First-principles data

Q: What does DD-PBE0 on HSE06 geometries give for B on Si's site next to Cl on C's site in 4H-SiC (P63mc) (4H polytype, charge +1, spin 1/2, on the hexagonal site of C and the quasi-cubic site of Si, about C1 symmetry, nucleus: C with 4 Si at 1.88 to 1.90 Å, 4.4 Å from the atom with the most spin)?
A: The A_iso(¹³C) is 23.7 MHz, the ¹³C anisotropic hyperfine parameter b (A∥ = a + 2b) is 1.47 MHz and the net unpaired spin inside the atomic Voronoi polyhedron is 0.015 electrons.

Task: estimate the HSE06 result for Mg on C's site next to a vacancy of C in C (Fd-3m) (charge -2, spin 1, about D3d symmetry, nucleus: C with 4 C at 1.53 to 1.55 Å, 2.43 Å from the atom with the most spin, mean of 6 alike).
Answer: A_iso(¹³C) 6.35 MHz, ¹³C anisotropic hyperfine parameter b (A∥ = a + 2b) 1.10 MHz, net unpaired spin inside the atomic Voronoi polyhedron 0.015 electrons, s-projected spin magnetization within the atom's PAW sphere 0.002 electrons and local p-channel spin population (PAW-sphere projection) 0.010 electrons